Computed values

Task: estimate the GGA-PBEsol result for amorphous solid Ru36W54N10 (prepared by the melt-quenching technique) (remark: a learned potential made the glass).
Answer: density of states at the Fermi level 0.73 states/(eV atom)

Task: estimate the rev-vdW-DF2 result for the band of the C-H stretch of CH3 bonded to C (one mode per cell) at the reacting site before the step (O)2Hf(NEtMe)2* + H2O → (O)2Hf(NEtMe)(OH)* + HNEtMe (earlier: Hf(NEtMe)4 binds at O-H and loses NEtMe as HNEtMe, then the grafted group loses NEtMe as HNEtMe to another O-H) on amorphous SiO2 with 4.1 OH per nm² (1.5 nm² cell) (remark: not checked against measurements; one small patch, and a learned potential made the glass).
Answer: absolute IR intensity A per cell (E-field perpendicular to the surface) 1.2 km/mol

Q: What does HSE06 on r²SCAN geometries give for an O atom (bonded to 3 Ga; 3.18 Å from the defect) at interstitial H (charge -1; as a hydroxyl; nearest metals Ga at 2.4 Å, Ga at 2.5 Å, Ga at 2.9 Å, Ga at 3.0 Å and Ga at 3.2 Å) in a-Ga-Zn-O (cation ratio Ga:Zn = 5:1) (remark: such values missed their lab check; a learned potential made the glass; metals trap two of the electrons; includes a lasting rearrangement of the glass)?
A: The ¹⁷O C_Q is 5.49 MHz.

Q: What does DD-PBE0 on HSE06 geometries give for the complex formed by Hf-site La and Zr-site Al in ordered Hf0.5Zr0.5O2 (space group Pc) (polar orthorhombic phase, Hf and Zr in alternate (001) planes, charge -1, spin 1/2, about C1 symmetry, nucleus: Al with 5 O at 1.84 to 1.99 Å, part of the defect, 1.88 Å from the atom with the most spin) (remark: this charge is never the stable one; the isotropic part lacks core polarization)?
A: The ²⁷Al isotropic hyperfine coupling constant is -9.81 MHz and the axial part b of the aluminum-27 hyperfine interaction (A∥ = A_iso + 2b) is 1.00 MHz.

Q: What does r2SCAN meta-GGA give for MgAl2O4 (magnesium aluminium oxide) (space group Fd-3m) (spinel, [111] tension, all other stress components relaxed)?
A: The d_min(Mg–O) at peak stress (neighbor pairs of the unstrained lattice) is 1.94 angstrom, the length of the longest original Mg–O bond at the stress maximum is 2.48 angstrom, the d_min(Al–O) at peak stress (neighbor pairs of the unstrained lattice) is 1.88 angstrom and the length of the longest original Al–O bond at the stress maximum is 2.05 angstrom.

Task: estimate the HSE06 hybrid DFT result for H_i in the interfacial region of GeO2 on Ge(110) (7.7 Å into the Ge from interface 1, bonded to 2 Ge at charge +1, bonded to 1 Ge at charge -1) (remark: one site in one model; this method missed its lab check).
Answer: isotropic hyperfine coupling constant A_iso of the 73Ge nucleus with the most spin density, charge state 0 -49.5 MHz

Q: What does PBEsol ΔSCF on r²SCAN+rVV10 geometries give for a surface Hf atom (bonded to 4 F and 4 O; 2.2 Å below the adsorbate-free surface's top heavy atom; one of 2 alike) beside intact adsorbed acetone on F-terminated m-HfO2(-111) (18.3 F nm⁻²) (coverage = 0.76/nm2) (remark: its lab check passed, but had no case like this; the surface is metastable, as it has a lower form; its calibration, in a metal, may not carry over; a bond of the surface opens; less sure for a transition metal in a compound)?
A: The Hf 4f7/2 core-level binding energy (CLBE, from the surface's pre-adsorption vacuum level, aligned to one measured peak) is 24.16 eV.

Task: estimate the DD-PBE0 result for interstitial O in amorphous In-Ga oxide (In:Ga = 3:1) (at a site where it rests at charge 0 as a peroxide ion, with O bonded to In at 2.09 Å, In at 2.23 Å, and O bonded to In at 2.20 Å, In at 2.22 Å, Fermi level at the conduction band minimum, against ½O2) (remark: a learned potential made the glass; not checked against measurements, and a related check on crystals missed; one site in one model).
Answer: formation energy at charge -2 -0.81 eV

Q: What does rev-vdW-DF2 give for HCOO on Rh(111) with 1.9 preadsorbed MeCp ligands per nm² (cell cross-section 1.57 nm^2) (remark: this method missed its lab check on clean surfaces)?
A: The formation energy relative to H2O(g), CH4(g) and H2(g) is 1.02 eV.

Task: estimate the ωB97M-V/SMD//B3LYP-D4 result for the first intermediate in the aqueous cleavage of the Si-O bond of SiF3-OGa(OH)2(H2O) (a cluster model of a silicate of Ga) by HF2⁻ (3 further explicit waters, etchant at 1 mol/L, associative path; at this point: adduct).
Answer: Wiberg bond index of the Si–O bond to the leaving group 0.77, IAO-derived charge of the silicon center 2.03 e and IAO charge on the leaving O -1.02 e

Task: estimate the r²SCAN with HSE06 band edges result for Zr-site Hf in polar orthorhombic zirconium(IV) oxide (remark: a further charge may be stable).
Answer: only stable charge state 0.00 e

Task: estimate the RPBE result for an individual platinum atom adsorbed on the (111) surface of nickel under an equibiaxial compressive strain of 1.5%.
Answer: shortest distance to an Ni atom at the most stable adsorption site 2.43 angstrom, adatom height at the lowest-energy site, relative to the outermost atom of the clean surface 1.97 angstrom, Bader charge at the lowest-energy site -0.38 e, Hirshfeld spin moment (absolute value) of the adsorbed atom at its global-minimum adsorption site 0.40 μ_B and hcp versus fcc hollow energy difference, hcp minus fcc 0.037 eV

Task: estimate the harmonic transition-state theory on RPBE//rev-vdW-DF2 result for the decomposition of surface-bound CF3CHO to surface-bound CF3CO and H on Ir(111) with 2.9 coadsorbed I atoms per nm² (cell cross-section 1.03 nm^2) (remark: any barrier to entering the layer is left out; only an estimate, as no saddle converged).
Answer: log10 of the reactive sticking coefficient at 300 °C, neglecting site blocking by the layer -5.6

Task: estimate the HSE06 on r²SCAN geometries result for an O atom (bonded to 1 In and 3 Zn; 3.24 Å from the defect) at an O vacancy with one H 2.8 Å away (charge -1; as H on metal; the missing O was bonded to 3 In; the metals nearest to the vacant site are In at 1.4 Å, Zn at 2.0 Å, Zn at 2.4 Å, In at 2.5 Å and Zn at 3.2 Å) in amorphous In-Zn oxide (In:Zn = 2:1) (remark: such values missed their lab check; a learned potential made the glass; the structure isn't a minimum in HSE06; it may ionize in a larger cell; metals trap two of the electrons, and in HSE06 such forms are almost never as stable as charge +1).
Answer: ¹⁷O C_Q -3.49 MHz

Task: estimate the DD-PBE0 result for an interstitial O2 molecule in 2:1:2 amorphous In-Ga-Zn oxide (ratio In:Ga:Zn) (average over sites adjacent to voids) (remark: a learned potential made the glass; not checked against measurements; it may sooner change its charge at most sites; a lower hop is often missed; one hop doesn't show how mobile it is; the sites that gave a value needn't be typical).
Answer: smallest site-to-site hopping barrier of O2 (one hop, charge 0) 1.31 eV

Q: What does GGA-PBEsol give for one W adatom on H/Ge(100)-(2×1) with H–Ge–Ge–H dimers (surface reactions not excluded) (remark: the same calculation in r2SCAN+rVV10 missed its lab check; an atom lies within the surface; it reacts with the surface, and a lower structure may well be missing)?
A: The energy required to remove the adatom from the surface to vacuum as a free atom is 6.43 eV.

Task: estimate the HSE06 hybrid DFT result for C substituting for O, with H added, near the a-SiO2/a-InGaZnO4 interface (1.7 Å from interface 1 on the amorphous InGaZnO4 side) (remark: one site in one model; includes a wider rearrangement of the stack; an unsure charge correction; its depth differs with its charge; the passivant doesn't stay bonded at the defect; a nearby site is lower; a lower state of another sort isn't counted; not checked against measurements).
Answer: binding energy of H relative to a free H atom (positive if bound), Fermi level at the VBM of amorphous InGaZnO4 5.44 eV, dissociation energy for release of a free H atom, EF at midgap of a-InGaZnO4 4.13 eV and binding energy Eb referenced to an isolated H atom, positive for a bound state, for the Fermi level at the conduction band minimum of amorphous InGaZnO4 2.82 eV

Q: What does r²SCAN+rVV10 + harmonic transition-state theory on rescaled r²SCAN geometries and vibrations give for migration of the S interstitial in TiSi2 (titanium disilicide) (space group Fddd) (in its equilibrium configuration S kicks out a host Si and occupies its site, along the fastest diffusion direction [001], axes chosen with a shortest and c longest) (remark: not checked against measurements; the lowest interstitial has a host atom off its site, which may take a high barrier to reach; most of the impurity would be trapped at vacancies, so a measured diffusivity would be lower)?
A: The log10 diffusivity (m²/s, T = 800 °C) is -12.7 and the log₁₀[D₀/(m² s⁻¹)] at 400 °C is -6.9.

Q: What does HSE06 hybrid DFT give for the complex formed by a Cr interstitial and Ga at a substitutional site in diamond cubic elemental silicon (space group Fd-3m) (most stable geometry for each charge state)?
A: The change in defect formation energy at -1.5% volumetric strain under hydrostatic deformation, charge state 0 is 105 meV, the change in defect formation energy at +1.5% volumetric strain under hydrostatic deformation, charge state 0 is -102 meV, the ΔEf at -2% biaxial strain in the (001) plane, lowest-energy defect orientation, q = 0 is 171 meV, the ΔEf at +2% biaxial strain in the (001) plane, lowest-energy defect orientation, q = 0 is -176 meV, the formation energy at -1% strain under [110] uniaxial stress relative to the unstrained crystal, charge state 0, energetically most favourable orientation is 37 meV and the formation energy at +1% strain under [110] uniaxial stress relative to the unstrained crystal, charge state 0, energetically most favourable orientation is -44 meV.

Q: What does r2SCAN meta-GGA give for an O vacancy near the interface of SiO2 on relaxed Si0.25Ge0.75(001) (4.4 Å into the amorphous SiO2 from interface 2, at a site bonded to 2 Si) (remark: one site in one model; shallow levels aren't counted)?
A: The stable charge state across the Si0.25Ge0.75 band gap is 0.00 e.

Task: estimate the r²SCAN+rVV10 result for a Si atom (in C3H7Cl2Si; bonded to C and 2 Cl, and to O of the surface) of reacted Si(nPr)Cl3 (split into C3H7Cl2Si (on Cu and O) and Cl (on Cu)) on bare Cu2O (111) substrate (coverage = 0.81/nm2) (remark: another termination may be more stable; the surface is metastable, as it has a lower form; includes a rearrangement of the slab; other products may be lower).
Answer: Si–C bond length 1.84 angstrom, Si-Cl bond length (min) 2.03 angstrom, length of the longest silicon–chlorine bond 2.15 angstrom, silicon–oxygen bond distance to the surface 1.62 angstrom and height h above the top non-H atom of the adsorbate-free slab 1.6 angstrom

Q: What does HSE06 on r²SCAN geometries give for an O atom (of a hydroxyl; neighbours Zn at 1.94 Å (which has 4 O), In at 2.07 Å (6 O); H at 1.001 Å; 1.0 Å from the defect) at interstitial H (charge +1; as a hydroxyl; nearest metals Zn at 2.4 Å, Zn at 2.5 Å, In at 2.6 Å, In at 2.9 Å and Zn at 2.9 Å) in amorphous In-Zn oxide (In:Zn = 1:3) (remark: such values missed their lab check; a learned potential made the glass; includes a lasting rearrangement of the glass)?
A: The ¹⁷O C_Q is -4.95 MHz and the asymmetry ηQ of the quadrupole coupling tensor is 0.86.

Q: What does r2SCAN meta-GGA give for an O atom (bonded to 3 In and 1 Zn; 3.31 Å from the defect) at an O vacancy with one H 2.1 Å away (charge -1; as H on metal; the missing O was bonded to 3 In; the metals nearest to the vacant site are In at 1.7 Å, In at 1.8 Å, In at 2.2 Å, In at 3.6 Å and In at 3.9 Å) in a-In-Zn-O (cation ratio In:Zn = 5:1) (remark: such values missed their lab check; a learned potential made the glass; the structure isn't a minimum in HSE06; metals trap two of the electrons, and in HSE06 such forms are almost never as stable as charge +1)?
A: The ¹⁷O C_Q is -2.41 MHz and the asymmetry ηQ of the quadrupole coupling tensor is 0.85.

Task: estimate the ωB97X-D3(BJ) result for the reactant complex of the gas-phase abstraction Rh(EtCp)(CO)2 + OH → Rh(cyclo[C(CH2CH2)CHCHCHCH])(CO)2 + H2O (doublet).
Answer: entropy relative to the separated reactants at 298 K and 1 bar -133.4 J/(mol K), Rh–O bond length (additional bond between the reactants) 2.30 angstrom, Mayer bond order of the additional Rh–O bond between the two reactants 0.62, Hirshfeld fragment charge (first reactant) 0.34 e and spin density summed over the first reactant's atoms 0.65

Task: estimate the r²SCAN on r²SCAN+rVV10 geometries result for a Pca2_1 Hf0.5Zr0.5O2 (001) slab in vacuum (6 cation layers) (polar c axis, alternate Hf and Zr layers, 1 × 2 in-plane cell, OH⁻/H⁺ passivation (2 of each, OH⁻ on the positive face, H⁺ on the negative face), 2 Dy-for-Hf substitution and 1 O vacancy per 53 Å² cell, dopants in the outermost cation plane at the negative face) (remark: not checked against measurements; includes a lasting rearrangement of the host; sensitive to the arrangement of H).
Answer: dopant-induced shift in the vacuum-level step ΔE_vac (P+ surface minus P− surface) -0.77 eV

Task: estimate the ωB97X-D3(BJ) result for the reactant complex of the gas-phase ligand exchange SiH2(OCH3)2 + BH3 → SiH3OCH3 + BH2OCH3 (singlet).
Answer: silicon–oxygen distance for the bond that the reaction cleaves 1.69 angstrom, silicon-oxygen bond order from Mayer analysis for the bond that the reaction breaks 0.90, boron–hydrogen distance for the bond that the reaction cleaves 1.22 angstrom, boron-hydrogen bond order from Mayer analysis for the bond that the reaction breaks 0.92, Si–H distance (bond formed in the reaction) 2.64 angstrom and Mayer bond index of the Si-H bond that the reaction creates 0.05

Task: estimate the r²SCAN on r²SCAN+rVV10 geometries result for a C atom (in C10H10La; bonded to H, 2 C and La; one of 10 alike) of reacted LaCp3 (split into C10H10La (on Cu) and C5H5 (on Cu)) on bare (111)-oriented copper surface (coverage = 1.14/nm2) (remark: other products may be lower).
Answer: ground-state q_Bader(C) -0.18 e and difference between the highest and lowest initial-state C 1s shifts of like atoms 0.12 eV

Q: What does r2SCAN meta-GGA give for the Cu-F pair (Cu on Ru's site and F off-centre on a vacant Ru site) in Ru (space group P63/mmc) (96-site supercell, 3.44 Å apart, on lattice sites 3.79 Å apart, sharing 2 host neighbours, F beside 3 Ru)?
A: The minimum F-Ru distance is 2.14 angstrom and the off-center displacement of F is 0.73 angstrom.

Task: estimate the DD-PBE0 result for an O vacancy with one H inside, in amorphous InTaO (cation ratio In:Ta = 5:1) (remark: a learned potential made the glass; not checked against measurements; leaves out levels buried in the valence band).
Answer: standard deviation across sites of the occupied Kohn–Sham defect state energy, in the -1 charge state 0.21 eV

Task: estimate the HSE06 hybrid DFT result for the complex formed by an As monovacancy and Ga-site Zn in zinc-blende gallium monoarsenide (space group F-43m) (charge +1, spin 1/2, about Cs symmetry, nucleus: Ga with 3 As at 2.40 to 2.41 Å, 4.24 Å from the atom with the most spin, mean of 2 alike) (remark: this charge is never the stable one; the isotropic part lacks core polarization).
Answer: A_iso(⁶⁹Ga) 20.6 MHz and Ga-69 dipolar hyperfine constant A_dip (A∥ = A_iso + 2A_dip) 14.1 MHz

Q: What does BEEF-vdW on rev-vdW-DF2 geometries give for an ordered monolayer of the silanetriol C11H24O3Si (O-H* + R-Si(OH)3 → O-Si(OH)2R* + H2O, R = undec-10-enyl) on 4H-polytype SiC(0001) with every topmost Si atom bearing one OH (remark: not checked against measurements; on the hexagonally stacked one of this polytype's two terraces; the silanes aren't cross-linked; a small difference, which magnifies errors)?
A: The incremental reaction energy per added molecule (3.49 → 4.07 nm⁻², negative if exothermic) is 0.1 eV and the incremental reaction energy per added molecule (4.07 → 4.88 nm⁻², negative if exothermic) is 3.5 eV.

Task: estimate the ωB97X-D3(BJ) result for the reaction of BBr3 with SiH2Cl2 to form BBr2SiHCl2 and HBr in the gas phase.
Answer: activation entropy at 298 K and 1 bar relative to the separated reactants on the singlet surface -163.0 J/(mol K) and vibrational zero-point component of Δ‡H on the singlet PES referenced to the separated reactants -5.1 kJ/mol